Simulation summary

At the r²SCAN level, Ti3Ru4Al in Pmmm shows a mean atomic volume of 14.1 Å³ per atom. At the GGA-PBEsol level, the point defect Ni_Hg in Cu2HgSnTe4 in I-42m (1 in every 4 substituted) (remark: doubtful) shows a substitutional energy of 0.41 eV. According to LDA, the point defect Sc_Al (site 2 of 5) in TiAl3 (titanium trialuminide) in I4/mmm (dopant: Sc, 4.17%) has a density of states N(E) averaged over approximately EF ± 0.4 eV of 0.459 states/eV per atom. According to GGA-PBEsol, NbNi2Al3(110) surface in P4/mmm (4.0 Å slab) has a surface energy of 1.92 J m-2. According to GGA-PBEsol, Cu2ZnSiS2Te2 in Fmm2 has a median of the optical transition energies of 3.823 eV. According to PET-OMat-S (machine-learned potential), the point defect v_Mn^{×} in ScMnPt2 in P4/mmm (supercell size: 32 atoms, reference: pure elements) has a ΔEf of 0.84 eV. According to HSE06, the (110) surface plane of AlN (aluminium nitride) in P4_2/mnm (16.8 Å slab) has a valence band maximum below the vacuum level of 6.43 eV. Experimentally, AlN (P63mc) has an ionisation energy of 9.5 eV (air-exposed epitaxial film, unchanged after sputter and anneal, synchrotron ARUPS). According to vdW-DF3-opt1, H6SeSBr2 in R3m (remark: doubtful: it relaxed to a cell whose proportions differ from the given one's by over 8%) has an incompressibility of 19 GPa. At the HSE06 level, a neutral Zr vacancy in Zr4FeCo in I422 (24-atom cell) shows a density of states N(E) averaged over approximately EF ± 0.4 eV of 0.724 states/eV per atom. At the r²SCAN level, RhPt2Ga2(0001) surface in P-3m1 (10.4 Å slab) (remark: doubtful) shows a density of states N(E) averaged over approximately EF ± 0.2 eV of 0.400 states/eV per atom. According to HSEsol, the (11-20) surface of Pb2CdSTe2 in P-3m1 (8.7 Å film) has a theoretical Eg^dir of 1.833 eV. According to DD-RSH-CAM, Rb substituting for Ba in Ba3W2O9 in R-3c (1 in 6) has a theoretical energy gap between occupied and unoccupied states of 4.525 eV, a net magnetic moment of the simulation cell (spin only) of 1 μB and a maximum local spin moment of 0.868 μB. According to GGA-PBEsol, MnCu4S5(100) surface in I-4 (4.0 Å slab) has a work function φ of 5.40 eV. At the r²SCAN level, the point defect Ir_Sc^{×} (next to 4 Ir, 4 Pd and 6 Sc) in Sc4IrPd3 in P4/mmm (supercell size: 32 atoms, reference: pure elements) (remark: doubtful) shows a ΔEf of 2.41 eV. At the HSE06 level, the point defect As_Se in Ag2CdSiS3Se in Cm (1 in every 4 substituted) (remark: doubtful: it includes the strain energy of another functional's geometry) shows a substitutional energy of 1.65 eV. At the r²SCAN level, Ge substituting for Ga in Ti2Ni4CdGa in P4/mmm (1 in 4) shows a density of states N(E) averaged over approximately EF ± 0.4 eV of 0.974 states/eV per atom.